DFT results

bare Cu(111), As atom (bonded to 3 N, and to Cu of the surface) of intact adsorbed As(NMe2)3, coverage 1.14 per nm² by r²SCAN+rVV10 → shortest bond length As-N 1.83 Å, longest bond length As-N 1.97 Å, bond length As-Cu (to the surface) 2.34 Å, height above the adsorbate-free surface's top heavy atom 2.4 Å